r2SCAN+rVV10 gives a ferroelectric Pca2_1 Hf₀.₅Zr₀.₅O₂(001) film sandwiched between Ti-terminated TiN(111) electrodes under short-circuit conditions (8 cation planes thick, ordered alloy, rock-salt TiN strained to fit the film, abrupt single-domain model, polarization counted from cubic fluorite, with 1/2 O removed for each outermost cation at its top interface, polarized away from the top interface, at the interface that the polarization points away from) (remark: not checked against measurements; the film became distorted at an interface) a surface density of contacts between the film's O and the electrode's Ti of 11.4 per nm², a closest O(film)···Ti(electrode) contact of 2.09 Å, an average O(film)–Ti(electrode) contact distance of 2.12 Å, a surface density of contacts between the film's Zr and the electrode's Ti of 13.9 per nm², a closest Zr(film)···Ti(electrode) contact of 2.91 Å and an average Zr(film)–Ti(electrode) contact distance of 3.39 Å.